Computed values

* a-InGaZnO4 (cooling rate 270 K/ps), O atom (bonded to 2 In and 2 Zn; 3.25 Å from the defect) at an O vacancy holding two H (charge +2; as one H on metal and a hydroxyl; the missing O was bonded to 2 In and 2 Zn; nearest metals Zn at 1.7 Å, Zn at 1.9 Å, In at 2.9 Å, In at 3.4 Å and Ga at 3.5 Å): DFT (r2SCAN) (remark: such values missed their lab check; a learned potential made the glass; includes a lasting rearrangement of the glass) ¹⁷O quadrupole coupling constant (C_Q) -0.93 MHz, asymmetry parameter η of the electric field gradient tensor 0.60